Calculated properties

When one impact of a neutral 25 eV Ne atom on Si(100)-(2×1) surface with all dimers doubly occupied by H (one per dimer atom) (normal incidence, impact parameter 1.92 Å to Si (1.2 Å below the top) and 0.14 Å to another Si (2.5 Å below the top), slab at 0 K) is calculated with r2SCAN molecular dynamics (remark: not checked against measurements; the slab is thin for this impact; one trajectory, not a mean), the reflected Ne kinetic energy is 1.57 eV, the final-to-initial energy ratio of scattered Ne is 6.3 %, the angle of reflection θr of Ne relative to the normal is 35 deg and the angle between the incoming and outgoing velocity vectors of the reflected neon is 145 deg.